Computed values

1. reaction Ru(tmm)(CO)3* → Ru(CO)3* + tmm* on Ru(0001) precovered with 10.1 H per nm², 1.59 nm² cell, tmm: trimethylenemethane: rev-vdW-DF2 (remark: the search may have missed a lower arrangement of the layer; DFT didn't follow the whole path) Ru-C separation at the saddle point for the dissociating bond 2.18 Å, magnitude of the imaginary frequency at the transition state in the rigid-slab approximation 126 cm-1, net Bader charge on the adsorbate in the activated complex -0.98 e, zero-point energy correction to the forward activation energy -0.08 eV
2. low-density a-InGaZnO₄ (ρ = 5.53 g/cm³), In atom (neighbours O at 2.08, 2.09, 2.12, 2.14 and 2.19 Å; nearest metal Zn at 3.08 Å; 6.31 Å from the defect) at an O vacancy (charge +1; the missing O was bonded to 1 Ga and 2 Zn; nearest metals Ga at 1.8 Å, Zn at 1.9 Å, Zn at 2.2 Å, Zn at 3.2 Å and Zn at 3.5 Å): LAK on r2SCAN geometries (remark: a learned potential made the glass; this form is never the stable one in HSE06) atomic s spin population ρ_s in the PAW sphere 0.003 electrons, p spin population ρ_p inside the atom's PAW sphere 0.003 electrons, atomic d spin population ρ_d within the PAW radius 0.001 electrons
3. NF₃ on am-SiO₂ with a surface Si-CH₃ concentration of 4.1×10¹⁴ cm⁻², adsorbed without dissociation, 0.69/nm²: r2SCAN+rVV10 (remark: not checked against measurements; one small patch, and a learned potential made the glass; at best metastable, as a reacted form is lower in r2SCAN+rVV10) adsorption energy (negative if bound) -0.34 eV
4. N₂H₄(ads) on Mo(321): detailed balance with unit sticking on optB88-vdW//rev-vdW-DF2 (remark: the same calculation in rev-vdW-DF2 missed its lab check on binding energies) desorption rate constant at 200 °C, log10(k/s⁻¹) -2.1, desorption rate constant at 300 °C, log10(k/s⁻¹) 1.1, desorption rate constant at 400 °C, log10(k/s⁻¹) 3.4
5. monoclinic hafnium oxide, Ru at an interstitial site: DD-RSH-CAM (remark: a lower state may be missing; less sure for a partly filled d or f shell; this method missed its lab check) ε(4+/3+) − E_v 1.57 eV, E_c − ε(4+/3+) 5.22 eV, ε(3+/2+) − E_v 2.42 eV, E_c − ε(3+/2+) 4.36 eV, ε(2+/+) − E_v 3.37 eV, E_c − ε(2+/+) 3.41 eV
6. MoO₂(NH₃)Cl₂* → MoO₂Cl₂* + NH₃* on the Mo/N-terminated β-Mo₂N(001) surface: RPBE//rev-vdW-DF2 forward activation barrier from the adsorbed reactant 0.70 eV
7. amorphous indium gallium oxide with an atomic In:Ga ratio of 2:1, O atom (bonded to 4 In; 3.41 Å from the defect) at an O vacancy (charge 0; the missing O was bonded to 2 In and 1 Ga; nearest metals In at 1.5 Å, In at 1.8 Å, Ga at 1.9 Å, Ga at 3.5 Å and In at 3.6 Å): r2SCAN (remark: not checked against measurements; a learned potential made the glass; with the core hole its sign may differ) O 1s binding energy shift without final-state effects, relative to the O average in the defect-free film -0.18 eV, initial-state contribution to the O 1s binding energy shift, referenced to the same atom with no defect present 0.04 eV